Calculated properties

LAK on r2SCAN geometries run on low-density a-InGaZnO4 (ρ = 4.75 g/cm³), O atom (neighbours Ga at 1.84 Å (which has 4 O), Zn at 1.98 Å (4 O), In at 2.11 Å (5 O); 3.14 Å from the defect) at an O vacancy (charge +2; the missing O was bonded to 2 In and 1 Ga; nearest metals In at 2.2 Å, Ga at 2.3 Å, Zn at 2.8 Å and In at 3.3 Å) (remark: such values missed their lab check; a learned potential made the glass; includes a lasting rearrangement of the glass) finished: quadrupole coupling C_Q of ¹⁷O = 4.25 MHz, field-gradient asymmetry η = 0.09